Computed values

compound, space group, theory, result
monoclinic Cd4 Mg1 S5 Se1 Zn1, No. 6, MACE-MPA-0 (machine-learned potential), bulk modulus B_0 51 GPa
monoclinic Al2 Ga1 In1 O6, No. 8, HSEsol, calculated energy gap 4.42 eV